At the DFT (r2SCAN) level, a near-interface Si dangling bond (three Si–C back bonds) in polar-face 4H-SiC/SiO2 after F addition (interface 1 (SiO2 on the silicon face, (0001), of 4H-SiC), 0.8 Å into the 4H-SiC) (remark: one site in one model; shallow levels aren't counted; a lower structure may be missing) shows a stable charge across the gap of 4H-SiC of 0.00 e.